Calculated properties

HfZrGe2O8 (space group Pm) by PBEsol => V/N 11.3 Å³ per atom